Crystal & Space group & System & Method & Remark & Result \\
\hline
BN & P6_3/mmc & layered hexagonal structure, in tension along [2-1-10], other stresses relaxed & r2SCAN+rVV10 & past the first instability in r2SCAN+rVV10 & gap between the layers (at 40% tensile strain) 2.774 Å \\
theta-Al2O3 & - & hafnium atom occupying an aluminum lattice site, charge 0, spin 1/2, on the Al site with 6 O at a mean 1.93 Å, about Cs symmetry, nucleus: Al with 6 O at 1.84 to 2.00 Å, 4.39 Å from the atom with the most spin & HSE06 & the sign means little, as η is near 1 & ²⁷Al C_Q 4.36 MHz; quadrupolar asymmetry parameter η_Q 0.94 \\
α-cristobalite SiO2(101) surface with 4.9 single silanol groups/nm² & - & reaction O-As(NMe2)2* + H2O → O-As(NMe2)(OH)* + HNMe2 (co-reactant's ligand exchange; following O-H* + As(NMe2)3 → O-As(NMe2)2* + HNMe2; the grafted As is bonded to one O of the surface), 1.63 nm² cell & HSE06-D3(BJ)//r2SCAN+rVV10 with a ωB97M-V cluster correction & not checked against measurements; includes a rearrangement after desorption & desorption energy of the gas-phase product -0.38 eV \\
SiBr3I(ads) on the mixed Si–Ti termination of C54-TiSi2(131) (unit cell edges a < b < c) & - & - & rev-vdW-DF2 & this method missed its lab check on binding energies; an adsorbate has partly split; some starts fell apart, so it may be short-lived & harmonic ΔG_ads at 200 °C, 10 Pa -1.21 eV; harmonic ΔG_ads at 300 °C, 10 Pa -0.95 eV; harmonic ΔG_ads at 400 °C, 10 Pa -0.70 eV \\
4H-SiC & - & defect pair of a phosphorus atom occupying a carbon lattice site and a beryllium atom occupying a silicon lattice site, 4H polytype, charge +1, on the Si site with 4 C at 1.89 to 1.90 Å and the C site with 4 Si at 1.89 Å & r2SCAN & such values missed their lab check; the ground state's spin is unsure & initial-state shift in C 1s core-electron binding energy (ΔCEBE) from its perfect-crystal value, for a single atom 5.1 Å from the defect center 0.47 eV \\
initially clean Ru(0001) with 1.3 N atoms added per nm² & - & recoil ejection of N from the surface, kick along the outward normal to the N atom, which has 3 N-Ru bonds to the surface and is outermost, 0.76 nm² cell at 0 K, one trajectory after a recoil of 6.583 eV & r2SCAN molecular dynamics & - & magnetization integrated over the atomic spheres of the N at 5.9 fs 0.00 Bohr magnetons; magnetization integrated over the atomic spheres of the N at 13.69 fs 1.02 Bohr magnetons; magnetization integrated over the atomic spheres of the N at 26.27 fs 1.64 Bohr magnetons; magnetization integrated over the atomic spheres of the N at 42.99 fs 1.81 Bohr magnetons; magnetization integrated over the atomic spheres of the N at 65.45 fs 1.89 Bohr magnetons \\
amorphous In-Ga-Zn-O (In:Ga:Zn = 2:3:1) & - & O atom (bonded to 1 In, 1 Ga and 2 Zn; 2.95 Å from the defect) at interstitial H (charge +1; as a hydroxyl; nearest metals Ga at 2.5 Å, Zn at 2.6 Å, Zn at 2.8 Å, In at 2.9 Å and In at 2.9 Å) & LAK on r2SCAN geometries & such values missed their lab check; a learned potential made the glass & nuclear quadrupole coupling constant C_Q of ¹⁷O -2.11 MHz \\
amorphous hydrogenated silicon carbonitride (a-SiCN:H) containing 21 at.% hydrogen (Si46N32C26H28 model) & - & reaction Si-C + H2 → Si-H + H-C of one molecule with one Si-C bond, at one 1.9 Å bond picked as typical, with the attacked Si bonded to 3 N and 1 C, and the leaving C to 1 H and 3 Si at angles of 87°, 123° and 136° to the bond & r2SCAN+rVV10 & the glass is a bond-switching model; other bonds change too; this glass's gap and easiest reactions may be those of defects & ZPE(TS) − ZPE(free gas) − ZPE(empty glass) 0.13 eV \\
Si vacancy near the HfO2/Si(001) interface & - & 8.5 Å into the Si from interface 2, the lower (001) face of Si against HfO2, at a site bonded to 4 Si & TASK & one site in one model; a nearby site is lower; a lower state of another sort isn't counted; the same calculation in HSE06 missed its lab check & trap energy E_T − E_V for the -1/-2 transition, referenced to the Si valence band 0.91 eV \\
reaction Co(tmeda)Cl2* + Si(CH3)3* → Co(tmeda)Cl* + SiCl(CH3)3* on Co(0001) & - & tmeda: tetramethylethylenediamine & harmonic transition-state theory on rev-vdW-DF2 & this method missed its lab check on barriers; a bond is so stretched that an adsorbate may be little more than its pieces; the barrier may be far too high, as the path may not begin at the reactant's lowest pose; the path may not begin at the reactant's pose; only an estimate, as no saddle converged & 200 °C forward rate constant per site at unit coverages, log10(k/s⁻¹) -6.6; 300 °C forward rate constant per site at unit coverages, log10(k/s⁻¹) -3.1; 400 °C forward rate constant per site at unit coverages, log10(k/s⁻¹) -0.7 \\
ordered Hf0.5Zr0.5O2 & Pc & defect pair of a scandium atom occupying a hafnium lattice site and a carbon atom occupying an oxygen lattice site, polar orthorhombic phase, Hf and Zr in alternate (001) planes, charge +2, spin 1/2, on the O site with 1 Hf and 2 Zr at a mean 2.11 Å, about C1 symmetry, nucleus: Zr with 6 O at 2.02 to 2.35 Å and 1 C at 2.22 Å, 2.22 Å from the atom with the most spin & HSE06 & the isotropic part lacks core polarization & anisotropic component (A∥ − A_iso)/2 of the ⁹¹Zr hyperfine tensor -11.1 MHz \\
amorphous Ga-Zn oxide (Ga:Zn = 2:1) & - & O atom (neighbours Ga at 1.87 Å (which has 4 O), Ga at 1.87 Å (4 O), Zn at 1.92 Å (4 O); 3.9 Å from the defect) at an O vacancy (charge 0; the missing O was bonded to 3 Ga; nearest metals Ga at 1.4 Å, Ga at 2.2 Å, Ga at 2.8 Å, Zn at 3.3 Å and Ga at 3.3 Å), 1 eV broadening, energy scale calibrated to ZnO's measured peak & LAK with a full core hole on r2SCAN geometries & such values missed their lab check; a learned potential made the glass & photon energy at which the O K-edge absorption cross section first reaches 0.25 Mb 532.50 eV; E_centroid (O K-edge XAS, 528–548 eV) 538.77 eV; X-ray absorption peak energy E_p (O K edge, 1st of 4 peaks) 533.5 eV; energy of the 2nd of 4 maxima in the oxygen K-edge X-ray absorption spectrum 534.9 eV; O K-edge XAS peak energy E_peak (3rd of 4) 537.1 eV; oxygen K-edge absorption peak energy (4th of 4 peaks) 540.6 eV \\
uncovered (100) face of Si0.5Ge0.5, reconstructed into asymmetric dimers with primitive (2×2) periodicity & - & N atom (bonded to 3 H, and to Si of the surface) of intact adsorbed NH3, coverage 0.82 per nm² & HSE06 ΔSCF on r2SCAN+rVV10 geometries & not checked against measurements; one random arrangement of the alloy & XPS chemical shift of N 1s vs. N bonded to 3 H in NH3(g) 1.20 eV \\
amorphous InZnO_x (In/Zn = 1/3) & - & mean spectrum of 8 random O atoms, defect-free, quenched sample 6, 1 eV broadening, energy scale calibrated to ZnO's measured peak & r2SCAN with half a core hole & such values missed their lab check; a learned potential made the glass & photon energy at which the O K-edge absorption cross section first reaches 0.25 Mb 531.55 eV; E_centroid (O K-edge XAS, 528–548 eV) 538.53 eV; X-ray absorption peak energy E_p (O K edge, 1st of 2 peaks) 534.8 eV; energy of the 2nd of 2 maxima in the oxygen K-edge X-ray absorption spectrum 536.9 eV \\
amorphous GaZnO_x (Ga/Zn = 1/5) & - & O atom (neighbours Ga at 1.84 Å (which has 4 O), Zn at 1.93 Å (4 O), Zn at 1.96 Å (4 O); 3.05 Å from the defect) at an O vacancy holding one H (charge +1; as H on metal; the missing O was bonded to 4 Zn; nearest metals Zn at 1.9 Å, Zn at 2.0 Å, Zn at 2.0 Å, Zn at 2.4 Å and Zn at 3.1 Å) & HSE06 ΔSCF on r2SCAN geometries & not checked against measurements; a learned potential made the glass; without the cell's charged background, about 0.2 eV higher per unit of positive charge & XPS chemical shift ΔE_b of the O 1s level relative to its mean in the defect-free film -0.04 eV \\
bare Pt(111) & - & surface Pt atom (bonded to 9 Pt, and to O of the adsorbate; 0.1 Å above the adsorbate-free surface's top heavy atom; one of 3 alike) beside adsorbed atomic O, coverage 0.94 per nm² & RPBE ΔSCF on r2SCAN+rVV10 geometries & - & Pt 4f7/2 core-level binding energy relative to E_F (calibrated against one experimental peak) 71.21 eV; Pt 4f7/2 binding energy shift relative to the substrate peak 0.15 eV \\